{"formula": "tetragonal Rb2CaBr2I2", "sg": "I4/mmm", "xc": "DFT-PBEsol", "c33 [GPa]": 26.45, "c44 [GPa]": 3.18, "Poisson's ratio (Hill)": 0.309, "aggregate compressional wave velocity V_P [km s⁻¹]": 2.565, "aggregate shear-wave velocity V_S [km s⁻¹]": 1.348, "Θ_D (elastic) [K]": 130.3}
{"formula": "MoPd7", "sg": "I4/mmm", "xc": "hybrid DFT (HSE06)", "c33 [GPa]": 251.9, "c44 [GPa]": 87.37, "Poisson's ratio (Hill)": 0.329, "aggregate compressional wave velocity V_P [km s⁻¹]": 4.991, "aggregate shear-wave velocity V_S [km s⁻¹]": 2.518, "Θ_D (elastic) [K]": 342.1}
{"formula": "tetragonal Nb2PtNiCu2Al2", "sg": "P-4m2", "xc": "DFT (r2SCAN)", "c33 [GPa]": 220.6, "c44 [GPa]": 69.16, "Poisson's ratio (Hill)": 0.389, "aggregate compressional wave velocity V_P [km s⁻¹]": 5.232, "aggregate shear-wave velocity V_S [km s⁻¹]": 2.230, "Θ_D (elastic) [K]": 309.4}
{"formula": "tetragonal KScTe4", "sg": "P4/nbm", "xc": "DFT-PBEsol", "c33 [GPa]": 38.33, "c44 [GPa]": 11.93, "Poisson's ratio (Hill)": 0.262, "aggregate compressional wave velocity V_P [km s⁻¹]": 3.280, "aggregate shear-wave velocity V_S [km s⁻¹]": 1.864, "Θ_D (elastic) [K]": 196.3}
{"formula": "rhombohedral IrNi2Si4", "sg": "R-3m", "xc": "DFT-PBEsol", "c33 [GPa]": 380.7, "c44 [GPa]": 101.6, "Poisson's ratio (Hill)": 0.328, "aggregate compressional wave velocity V_P [km s⁻¹]": 6.040, "aggregate shear-wave velocity V_S [km s⁻¹]": 3.057, "Θ_D (elastic) [K]": 429.5}
{"formula": "tetragonal Rh2CuAl3", "sg": "P4/mmm", "xc": "DFT (r2SCAN)", "c33 [GPa]": 258.5, "c44 [GPa]": 119.0, "Poisson's ratio (Hill)": 0.274, "aggregate compressional wave velocity V_P [km s⁻¹]": 6.523, "aggregate shear-wave velocity V_S [km s⁻¹]": 3.637, "Θ_D (elastic) [K]": 511.2}
{"formula": "trigonal CaYAg2Sn2", "sg": "P-3m1", "xc": "DFT-PBEsol", "c33 [GPa]": 61.54, "c44 [GPa]": 29.32, "Poisson's ratio (Hill)": 0.248, "aggregate compressional wave velocity V_P [km s⁻¹]": 3.842, "aggregate shear-wave velocity V_S [km s⁻¹]": 2.225, "Θ_D (elastic) [K]": 256.3}
{"formula": "trigonal Si4CGe3", "sg": "P3m1", "xc": "DFT-PBEsol", "c33 [GPa]": 234.1, "c44 [GPa]": 49.62, "Poisson's ratio (Hill)": 0.263, "Vickers hardness predicted by an empirical model [GPa]": 7.684, "aggregate compressional wave velocity V_P [km s⁻¹]": 6.385, "aggregate shear-wave velocity V_S [km s⁻¹]": 3.621}